Crystal & Space group & experiment & Functional & Result \\
\hline
Sr-Pd-Cd compound Sr$_2$Pd$_2$Cd & Immm & - & linear response in PBEsol & electron-phonon coupling strength 0.20 \\
Pb$_3$O$_2$(CO$_3$) & Cmc2$_1$ & - & DFT-HSE06 & computed E$_{gap}$ 3.31 eV \\
BPS4 & I222 & density = 1.98 g/cm³ (α, orthorhombic, experimental, not X-ray) & rev-vdW-DF2 & density 2.18 g/cm³; decomposition energy (negative if stable) -11 meV per atom \\
bismuth platinum chloride (BiPtCl) & P4/nmm & - & r²SCAN+rVV10 & ΔE$_f$ -0.58 eV/atom \\